First-principles data

NiSn(PO4)2 (P21/m) / r²SCAN+U / electron effective mass mn* (density of states): 0.61 m₀ / effective density of states in the conduction band at 300 K: 1.2e+19 cm^-3 / gap to the next-higher conduction band in the same spin channel: 0.67 eV / hole effective mass mh*: 26 m₀ / hole DOS effective mass: 15 m₀ / effective DOS Nv (T = 300 K): 1.4e+21 cm^-3
Rb3GdSb2O6 (#164) / r2SCAN / electron effective mass mn* (density of states): 1.1 m₀ / effective density of states in the conduction band at 300 K: 3e+19 cm^-3 / gap to the next-higher conduction band in the same spin channel: 0.85 eV / absolute energy difference between the majority- and minority-spin conduction band edges: 0.03 eV / hole effective mass mh*: 1.1 m₀ / hole DOS effective mass: 0.66 m₀
K4HgBi2 (R-3m) / r²SCAN+rVV10 / electron effective mass mn* (density of states): 0.22 m₀ / effective density of states in the conduction band at 300 K: 2.6e+18 cm^-3 / E_CB2 − E_CB1: 1.66 eV / hole effective mass mh*: 2.6 m₀ / hole DOS effective mass: 9.0 m₀ / effective DOS Nv (T = 300 K): 6.7e+20 cm^-3
NaTiGe(PO4)3 (R-3) / r2SCAN / electron effective mass mn* (density of states): 25 m₀ / effective density of states in the conduction band at 300 K: 3.2e+21 cm^-3 / E_CB2 − E_CB1: 0.00 eV / hole effective mass mh*: 19 m₀ / hole DOS effective mass: 21 m₀ / effective DOS Nv (T = 300 K): 2.4e+21 cm^-3
TlInO3 (R-3) / r2SCAN / electron effective mass mn* (density of states): 0.11 m₀ / effective density of states in the conduction band at 300 K: 9.2e+17 cm^-3 / E_CB2 − E_CB1: 3.53 eV / hole effective mass mh*: 3.7 m₀ / hole DOS effective mass: 13 m₀ / effective DOS Nv (T = 300 K): 1.2e+21 cm^-3
C10H8F3NO3S (#4) / r²SCAN+rVV10 / electron effective mass mn* (density of states): 7.1 m₀ / effective density of states in the conduction band at 300 K: 4.7e+20 cm^-3 / E_CB2 − E_CB1: 0.00 eV / hole effective mass mh*: 13 m₀ / hole DOS effective mass: 12 m₀ / effective DOS Nv (T = 300 K): 1.1e+21 cm^-3
C16H13NO (#2) / r²SCAN+rVV10 / electron effective mass mn* (density of states): 4.4 m₀ / effective density of states in the conduction band at 300 K: 2.3e+20 cm^-3 / E_CB2 − E_CB1: 0.41 eV / hole effective mass mh*: 4.7 m₀ / hole DOS effective mass: 6.8 m₀ / effective DOS Nv (T = 300 K): 4.5e+20 cm^-3
K2S (#225) / r²SCAN+rVV10 / electron effective mass mn* (density of states): 0.37 m₀ / effective density of states in the conduction band at 300 K: 5.7e+18 cm^-3 / E_CB2 − E_CB1: 3.11 eV / hole effective mass mh*: 13 m₀ / hole DOS effective mass: 30 m₀ / effective DOS Nv (T = 300 K): 4.1e+21 cm^-3
Cs2HfO3 (#63) / r2SCAN / electron effective mass mn* (density of states): 1.0 m₀ / effective density of states in the conduction band at 300 K: 2.7e+19 cm^-3 / E_CB2 − E_CB1: 0.45 eV / hole effective mass mh*: 4.1 m₀ / hole DOS effective mass: 7.4 m₀ / effective DOS Nv (T = 300 K): 5.1e+20 cm^-3
K2Co3(SO4)3(OH)2·2H2O (#36) / r²SCAN+U / electron effective mass mn* (density of states): 17 m₀ / effective density of states in the conduction band at 300 K: 1.8e+21 cm^-3 / gap to the next-higher conduction band in the same spin channel: 0.00 eV / absolute energy difference between the majority- and minority-spin conduction band edges: 0.09 eV / hole effective mass mh*: 24 m₀ / hole DOS effective mass: 11 m₀
Ge3SiO8 (#154) / r2SCAN / electron effective mass mn* (density of states): 0.47 m₀ / effective density of states in the conduction band at 300 K: 8e+18 cm^-3 / E_CB2 − E_CB1: 1.50 eV / hole effective mass mh*: 14 m₀ / hole DOS effective mass: 16 m₀ / effective DOS Nv (T = 300 K): 1.5e+21 cm^-3
Gd2Mn3Sb4S12 (#2) / r2SCAN / electron effective mass mn* (density of states): 0.91 m₀ / effective density of states in the conduction band at 300 K: 2.2e+19 cm^-3 / gap to the next-higher conduction band in the same spin channel: 0.07 eV / hole effective mass mh*: 2.2 m₀ / hole DOS effective mass: 2.5 m₀ / effective DOS Nv (T = 300 K): 9.9e+19 cm^-3
Cs3ScPu2Se6 (#12) / r²SCAN+rVV10 / electron effective mass mn* (density of states): 10 m₀ / effective density of states in the conduction band at 300 K: 8.1e+20 cm^-3 / gap to the next-higher conduction band in the same spin channel: 0.00 eV / absolute energy difference between the majority- and minority-spin conduction band edges: 0.50 eV / hole effective mass mh*: 0.75 m₀ / hole DOS effective mass: 0.71 m₀
Al5C3N (P63/mmc) / r2SCAN / electron effective mass mn* (density of states): 0.84 m₀ / effective density of states in the conduction band at 300 K: 1.9e+19 cm^-3 / E_CB2 − E_CB1: 0.09 eV / hole effective mass mh*: 1.8 m₀ / hole DOS effective mass: 3.1 m₀ / effective DOS Nv (T = 300 K): 1.4e+20 cm^-3
KNa2AsBr6 (R3) / r²SCAN+rVV10 / electron effective mass mn* (density of states): 11 m₀ / effective density of states in the conduction band at 300 K: 8.7e+20 cm^-3 / E_CB2 − E_CB1: 0.01 eV / hole effective mass mh*: 16 m₀ / hole DOS effective mass: 19 m₀ / effective DOS Nv (T = 300 K): 2.1e+21 cm^-3
TlCaBiI6 (#149) / r²SCAN+rVV10 / electron effective mass mn* (density of states): 3.3 m₀ / effective density of states in the conduction band at 300 K: 1.5e+20 cm^-3 / E_CB2 − E_CB1: 0.00 eV / hole effective mass mh*: 1.6 m₀ / hole DOS effective mass: 1.8 m₀ / effective DOS Nv (T = 300 K): 6.3e+19 cm^-3